Simulation summary

Co4InS8 [F-43m, #216], (001)-oriented surface, 14.4 Å film; DFT-HSE06; calculated band gap 0.00 eV
AuSnSb [P3m1, #156], neutral Au vacancy, 27-atom cell; DFT-r2SCAN (remark: doubtful: the cell, or its vacuum, may be too small for this result); mean outward shift of the defect site's first shell of neighbours 0.138 Å; largest shift of a host atom 0.512 Å
ordered Sn0.4Ge0.6 [C2/m, #12], B incorporated on the Ge sublattice (site 2 of 3), 1 in 18; DFT-PBEsol; lattice constant a 7.257 Å; lattice constant b 4.192 Å; lattice constant c 17.64 Å; mean distance from the doped site to its 4 nearest neighbours 2.196 Å; change in volume per atom -3.393 %
Ti5WCo4 [P4/mmm, #123], (110)-oriented surface, 8.5 Å film; HISS (remark: doubtful: it includes the strain energy of another functional's geometry); surface energy 2.20 J/m²
GdPdSb, (10-10) film, about 8 Å thick, with Pt for the outermost Pd; DFT-r2SCAN; density of states within about 0.2 eV of the Fermi level 0.334 states/eV per atom; spin polarisation near the Fermi level 38.83 %; largest spin moment on one atom 6.896 μB
ordered Cd0.5Zn0.5S0.75Te0.25 [R3m, #160], Se incorporated on the Te sublattice, 1 in 4; DFT-HSE06; substitution energy -0.76 eV
HfTi2SiO8 [Cmm2], neutral Ti-on-Hf antisite, 48-atom cell; DFT-HSE06; mean outward shift of the defect site's first shell of neighbours -0.093 Å; largest shift of a host atom 0.115 Å
Au4Sn3Sb [Pmm2, #25]; DFT-PBEsol; volume 21.7 Å³ per atom
In4Al3P6As [R3m, #160], Sn incorporated on the In sublattice (site 1 of 4), 1 in 12; DFT-HSE06; calculated widest gap near the Fermi level 1.366 eV; calculated gap between filled and empty levels 0.000 eV
KLi2AsBr6 [R-3, #148]; PET-OMAD-S (machine-learned potential); elastic constant C44 4.52 GPa; Poisson's ratio (Hill average) 0.267; longitudinal speed of sound in a polycrystal 2.600 km/s; transverse speed of sound in a polycrystal 1.466 km/s; elastic Debye temperature 156.1 K
ordered Cd0.8Hg0.2Se0.2Te0.8 [Imm2, #44]; DFT-HSE06; volume 34.1 Å³ per atom
Nb9Pd25Ge2 [Immm, #71], middle pair; DFT-PBEsol; density of states within about 0.4 eV of the Fermi level 0.514 states/eV per atom; interaction energy of the pair (negative for attraction) 0.107 eV
Ba2AuO2Br [R-3m, #166]; r²SCAN+D4; volume 26.8 Å³ per atom
TaMoS4 [R3m], neutral S vacancy (site 4 of 4), 24-atom cell; rVV10; density of states within about 0.4 eV of the Fermi level 0.481 states/eV per atom
Fe2Zr3Si4, film, in (010) orientation,, about 8 Å thick (on the ordered crystal's own axes); DFT-HSE06; magnetic moment 0.50 μB per atom
BiGaO3 [Pmc21, #26], Ge incorporated on the Bi sublattice, 1 in 6; DFT-PBEsol; substitution energy 1.29 eV
CaPtP [P-6m2, #187], (11-20)-oriented surface, 4.0 Å film; HISS; calculated band gap 0.00 eV
Zr2MoAu [P4/mmm, #123], neutral Mo vacancy, 32-atom cell; v2-sregTM; density of states within about 0.4 eV of the Fermi level 0.813 states/eV per atom
YAuO2 [P63/mmc], (10-10) surface, 6.1 Å film; DFT (LDA); electron affinity 2.90 eV
Nb3Cr3C [Fd-3m, #227], W incorporated on the Nb sublattice, 1 in 12; DFT-HSE06; substitution energy 0.62 eV
silver tetrathiophosphate [Pmn21, #31], Zr incorporated on the Ag sublattice (site 1 of 2), 1 in 12; DFT-HSE06; lattice constant a 7.648 Å; lattice constant b 6.804 Å; lattice constant c 6.897 Å; mean distance from the doped site to its 4 nearest neighbours 2.484 Å; change in volume per atom 1.986 %
LiSrBi [Pnma, #62]; BEEF-vdW; calculated widest gap near the Fermi level 0.661 eV; calculated gap between filled and empty levels 0.661 eV
tau-manganese aluminum [P4/mmm, #123], Au incorporated on the Mn sublattice, 1 in 16; DFT-r2SCAN (remark: doubtful); net spin moment of the cell 40.68 μB
SrAuP [I-4m2], neutral O interstitial, 30-atom cell; DFT-r2SCAN; largest shift of a host atom 0.254 Å